{"compound": "Cr2 N6 Nb1 Ti3", "space_group": "P3m1, trigonal", "system": "Bi(Nb), site fraction 1/4", "method": "PBEsol+DMFT", "largest lasting moment of a d shell in the paramagnet [μB]": 2.660, "largest instantaneous moment of a d shell [μB]": 2.922}
{"compound": "(100) Ag2 I4 Te1 surface", "space_group": "I4/m, tetragonal", "system": "8.0 Å thin film", "method": "WC", "remark": "doubtful: it includes the strain energy of another functional's geometry", "surface energy [J/m2]": 0.3}